Simulation summary

Compound  Space group  System  Method  Result
Gd2CF2  P-3m1  -  DFT (r2SCAN)  incompressibility 119 GPa
As1 Fe1 Pd5  P4/mmm, #123  -  DFT (r2SCAN)  worst-axis ρ$_{0λ}$ 46.8 ×10⁻¹⁶ Ω m²
Bi1 C1 Sc1 Y2  P4/mmm, #123  -  DFT (r2SCAN)  slope of ln(magnetic moment) vs. ln(volume) 5.92; bulk modulus 83.7 GPa
Au1 Ga2 Hf1  P4/mmm, #123  -  DFT (r2SCAN)  average volume per atom 17.1 Å³/atom
Ag1 I1 Mn1 O6  P312, #149  -  DFT (r2SCAN)  magnitude of the spin contribution to the manganese magnetic moment in the presence of SOC 2.51 μB
Co1 Ir6 Rh5  Immm, #71  193Ir Mössbauer spectrum  DFT (r2SCAN)  average Mössbauer isomer shift (IS) referenced to iridium metal 0.50 mm/s
Cs3 Cu2 O4  Cmcm, #63  -  DFT (r2SCAN)  energy above the convex hull 9 meV/atom; cohesive energy E$_{c}$ 3.52 eV per atom; crystal density 5.36 g/cm³
Ag3 Cl8 Nb1  C222, #21  -  r2SCAN+rVV10  number of 4d electrons per silver atom in filled states 9.9; mean energy of the filled silver 4d states measured from the valence band edge -2.22 eV; number of 4d electrons per niobium atom in filled states 3.5; number of 3p electrons per chlorine atom in filled states 5.4; mean energy of the filled chlorine 3p states measured from the valence band edge -2.93 eV